When a lanthanum–niobium defect pair (La_Hf–Nb_Hf) in monoclinic hafnia (P21/c) (charge +2, spin 1, about C1 symmetry, nucleus: O with 1 O at 2.09 Å and 4 Hf at 2.20 to 2.51 Å, 8.06 Å from the atom with the most spin) is calculated with HSE, the smallest-magnitude principal value of the ¹⁷O hyperfine tensor is 1.73 MHz, the intermediate-magnitude principal value of the ¹⁷O hyperfine tensor is 2.25 MHz, the largest-magnitude principal value of the ¹⁷O hyperfine tensor is -116 MHz and the core spin-polarisation contribution to A_iso(¹⁷O) is 33.7 MHz.
We ran HSE on cadmium incorporated on the magnesium sublattice in B1 magnesium oxide (charge +1, spin 1/2, about D2h symmetry, nucleus: O with 5 Mg at 2.09 to 2.15 Å and 1 Cd at 2.17 Å, 3.04 Å from the atom with the most spin, mean of 2 alike) and found that its smallest-magnitude principal value of the ¹⁷O hyperfine tensor is 6.89 MHz, its intermediate-magnitude principal value of the ¹⁷O hyperfine tensor is 7.07 MHz, its largest-magnitude principal value of the ¹⁷O hyperfine tensor is -73.3 MHz and its core spin-polarisation contribution to A_iso(¹⁷O) is 22.6 MHz.
When a boron–sulfur defect pair (B_Si–S_O) in alpha-quartz silica (P3221) (charge +2, spin 1/2, about C1 symmetry, nucleus: O with 1 S at 1.58 Å and 1 Si at 1.74 Å, 1.58 Å from the atom with the most spin) is calculated with HSE, the smallest-magnitude principal value of the ¹⁷O hyperfine tensor is 9.80 MHz, the intermediate-magnitude principal value of the ¹⁷O hyperfine tensor is 10.6 MHz, the largest-magnitude principal value of the ¹⁷O hyperfine tensor is -89.3 MHz and the core spin-polarisation contribution to A_iso(¹⁷O) is 27.5 MHz.
We ran HSE on copper incorporated on the yttrium sublattice in cubic yttria (charge +2, spin 1, on the Y site with 6 O at a mean 2.28 Å, about C1 symmetry, nucleus: O with 4 Y at 2.24 to 2.33 Å, 2.8 Å from the atom with the most spin) (remark: a lower, rearranged state exists) and found that its smallest-magnitude principal value of the ¹⁷O hyperfine tensor is 1.02 MHz, its intermediate-magnitude principal value of the ¹⁷O hyperfine tensor is 1.37 MHz, its largest-magnitude principal value of the ¹⁷O hyperfine tensor is -8.72 MHz and its core spin-polarisation contribution to A_iso(¹⁷O) is 2.72 MHz.
We ran HSE on tantalum incorporated on the aluminum sublattice in α-aluminum oxide (charge +1, spin 1/2, about C1 symmetry, nucleus: O with 3 Al at 1.85 to 1.99 Å and 1 Ta at 2.01 Å, 2.01 Å from the atom with the most spin) and found that its smallest-magnitude principal value of the ¹⁷O hyperfine tensor is 7.53 MHz, its intermediate-magnitude principal value of the ¹⁷O hyperfine tensor is 7.96 MHz, its largest-magnitude principal value of the ¹⁷O hyperfine tensor is -14.5 MHz and its core spin-polarisation contribution to A_iso(¹⁷O) is 3.91 MHz.
When cobalt incorporated on the hafnium sublattice in zircon-type hafnium silicate (charge +1, spin 3, about C1 symmetry, nucleus: O with 1 Si at 1.72 Å and 1 Hf at 2.41 Å, 2.34 Å from the atom with the most spin) is calculated with HSE (remark: a lower, rearranged state exists; the ground state is unsure), the smallest-magnitude principal value of the ¹⁷O hyperfine tensor is 4.91 MHz, the intermediate-magnitude principal value of the ¹⁷O hyperfine tensor is 8.13 MHz, the largest-magnitude principal value of the ¹⁷O hyperfine tensor is -55.0 MHz and the core spin-polarisation contribution to A_iso(¹⁷O) is 18.4 MHz.
When a nitrogen–silicon defect pair (N_O–Si_La) in hexagonal lanthana (charge +3, spin 1/2, on the O site with 4 La at a mean 2.39 Å, about C1 symmetry, nucleus: O with 1 N at 1.36 Å and 4 La at 2.71 to 3.03 Å, 1.36 Å from the atom with the most spin) is calculated with HSE, the smallest-magnitude principal value of the ¹⁷O hyperfine tensor is 18.5 MHz, the intermediate-magnitude principal value of the ¹⁷O hyperfine tensor is 22.3 MHz, the largest-magnitude principal value of the ¹⁷O hyperfine tensor is -127 MHz and the core spin-polarisation contribution to A_iso(¹⁷O) is 40.0 MHz.
We ran HSE on Al on Zr's site next to Si on Hf's site in HfZrO4 (Pc) (polar orthorhombic phase, Hf and Zr in alternate (001) planes, charge 0, spin 1/2, about C1 symmetry, nucleus: O with 2 Hf at 2.00 to 2.21 Å and 1 Zr at 2.14 Å, 2.87 Å from the atom with the most spin) (remark: a lower, rearranged state exists) and found that its smallest-magnitude principal value of the ¹⁷O hyperfine tensor is -0.64 MHz, its intermediate-magnitude principal value of the ¹⁷O hyperfine tensor is -0.72 MHz, its largest-magnitude principal value of the ¹⁷O hyperfine tensor is -13.0 MHz and its core spin-polarisation contribution to A_iso(¹⁷O) is 3.25 MHz.
We ran HSE on molybdenum incorporated on the zinc sublattice in B4 zinc oxide (charge +3, spin 1/2, about Cs symmetry, nucleus: O with 1 Mo at 1.79 Å and 2 Zn at 2.13 to 2.14 Å, 1.79 Å from the atom with the most spin) and found that its smallest-magnitude principal value of the ¹⁷O hyperfine tensor is 0.37 MHz, its intermediate-magnitude principal value of the ¹⁷O hyperfine tensor is 2.92 MHz, its largest-magnitude principal value of the ¹⁷O hyperfine tensor is 7.65 MHz and its core spin-polarisation contribution to A_iso(¹⁷O) is -4.30 MHz.
When Be on Ga's site next to S on O's site in β-Ga2O3 (C2/m) (charge 0, spin 1/2, on the Ga site with 4 O at a mean 1.84 Å and the O site with 3 Ga at a mean 1.91 Å, about Cs symmetry, nucleus: O with 4 Ga at 1.87 to 2.09 Å, 2.99 Å from the atom with the most spin, mean of 2 alike) is calculated with HSE (remark: this charge is never the stable one), the smallest-magnitude principal value of the ¹⁷O hyperfine tensor is 0.13 MHz, the intermediate-magnitude principal value of the ¹⁷O hyperfine tensor is -0.23 MHz, the largest-magnitude principal value of the ¹⁷O hyperfine tensor is -9.00 MHz and the core spin-polarisation contribution to A_iso(¹⁷O) is 2.12 MHz.
We ran HSE on a zirconium–fluorine defect pair (Zr_In–F_i) in bixbyite indium(III) oxide (charge +1, spin 1/2, on the In site with 6 O at a mean 2.19 Å, about C1 symmetry, nucleus: O with 2 In at 2.13 to 2.33 Å, 1 Zr at 2.14 Å and 1 F at 2.23 Å, with the most spin) (remark: a lower, rearranged state exists) and found that its smallest-magnitude principal value of the ¹⁷O hyperfine tensor is 74.0 MHz, its intermediate-magnitude principal value of the ¹⁷O hyperfine tensor is 74.8 MHz, its largest-magnitude principal value of the ¹⁷O hyperfine tensor is -307 MHz and its core spin-polarisation contribution to A_iso(¹⁷O) is 110 MHz.
We ran HSE on Co on Zr's site in monoclinic ZrO2 (P21/c) (charge 0, spin 5/2, about C1 symmetry, nucleus: O with 3 Zr at 2.13 to 2.30 Å and 1 Co at 2.15 Å, 2.15 Å from the atom with the most spin) and found that its smallest-magnitude principal value of the ¹⁷O hyperfine tensor is -5.22 MHz, its intermediate-magnitude principal value of the ¹⁷O hyperfine tensor is -6.68 MHz, its largest-magnitude principal value of the ¹⁷O hyperfine tensor is -13.3 MHz and its core spin-polarisation contribution to A_iso(¹⁷O) is 2.08 MHz.
We ran HSE on manganese incorporated on the titanium sublattice in anatase (titanium dioxide) (charge +1, spin 2, about Cs symmetry, nucleus: O with 3 Ti at 1.92 to 2.00 Å, 4.27 Å from the atom with the most spin, mean of 2 alike) (remark: a lower, rearranged state exists; a state with opposed spins is lower; the ground state is unsure) and found that its smallest-magnitude principal value of the ¹⁷O hyperfine tensor is -0.40 MHz, its intermediate-magnitude principal value of the ¹⁷O hyperfine tensor is -0.42 MHz, its largest-magnitude principal value of the ¹⁷O hyperfine tensor is -5.30 MHz and its core spin-polarisation contribution to A_iso(¹⁷O) is 1.26 MHz.
We ran HSE on molybdenum incorporated on the titanium sublattice in tetragonal STO (charge 0, spin 1, about C4h symmetry, nucleus: O with 1 Mo at 1.96 Å, 1 Ti at 1.97 Å and 2 Sr at 2.70 to 2.71 Å, 1.96 Å from the atom with the most spin, mean of 4 alike) (remark: some of the distortion may be the host's own) and found that its smallest-magnitude principal value of the ¹⁷O hyperfine tensor is 3.62 MHz, its intermediate-magnitude principal value of the ¹⁷O hyperfine tensor is -4.44 MHz, its largest-magnitude principal value of the ¹⁷O hyperfine tensor is 6.10 MHz and its core spin-polarisation contribution to A_iso(¹⁷O) is 0.86 MHz.
We ran HSE on an oxygen–vacancy defect pair (O_N–V_B) in c-boron nitride (charge 0, spin 1, about C3v symmetry, nucleus: O with 3 B at 1.53 Å, part of the defect, 2.8 Å from the atom with the most spin) and found that its smallest-magnitude principal value of the ¹⁷O hyperfine tensor is 3.95 MHz, its intermediate-magnitude principal value of the ¹⁷O hyperfine tensor is 3.95 MHz, its largest-magnitude principal value of the ¹⁷O hyperfine tensor is 4.16 MHz and its core spin-polarisation contribution to A_iso(¹⁷O) is 0.17 MHz.